DFT results

r2SCAN gives Ru substituting for Al at the Σ3 (112)[1-10] symmetric tilt grain boundary in IrAl with the CsCl structure (substituting for Al 1.3 Å from the boundary plane, one solute atom per 0.88 nm²) (remark: not checked against measurements) an energy change on moving the solute from a substitutional site in bulk IrAl to the segregation site of -1.27 eV.